orthorhombic Ba4Cu4Co2O4Se3S in Amm2 by r2SCAN meta-GGA (remark: doubtful) -> average volume per atom 18.1 Å3/atom
orthorhombic Pt6Ni5Si in Cmmm by DFT (PBEsol) -> average volume per atom 12.9 Å3/atom
Ba2Ca2Cd2AsPBi2 in Cm by DFT (PBEsol) -> average volume per atom 30.1 Å3/atom
monoclinic Ni3Si4 in C2/m by r2SCAN meta-GGA -> average volume per atom 12.5 Å3/atom
cubic AuNiSb in F-43m by r2SCAN meta-GGA -> average volume per atom 18.3 Å3/atom
tetragonal ZrV4IrGa2 in I4/mmm by DFT (PBEsol) -> average volume per atom 14.2 Å3/atom
MoWS3 in Pm by SevenNet-l3i5 (machine-learned potential) -> average volume per atom 16.7 Å3/atom
tetragonal FrCdP in P4/nmm by HSE06 hybrid DFT (remark: doubtful: the cell may not be fully relaxed) -> average volume per atom 31.9 Å3/atom
monoclinic Al6N2P3As in Cm by r2SCAN meta-GGA -> average volume per atom 16.8 Å3/atom
Sr8RuIrO12 in R-3 by DFT (PBEsol) -> average volume per atom 14.5 Å3/atom
orthorhombic CaMgSe2 in Amm2 by PET-MAD-S 1.6 (machine-learned potential) -> average volume per atom 28.2 Å3/atom
orthorhombic Pt4CuAl3 in Fmmm by DFT (PBEsol) (remark: doubtful: it relaxed to a cell whose proportions differ from the given one's by over 8%) -> average volume per atom 13.9 Å3/atom
La3Ir2PtSn3 in P-62m by DFT (PBEsol) -> average volume per atom 22.6 Å3/atom
orthorhombic Cu2SiS3 in Imm2 by HSE06 hybrid DFT -> average volume per atom 17.8 Å3/atom
cubic NbNiSn in F-43m by DFT (PBEsol) -> average volume per atom 17.4 Å3/atom
orthorhombic HfZr2Fe in Cmc2_1 by DFT (PBEsol) -> average volume per atom 19.0 Å3/atom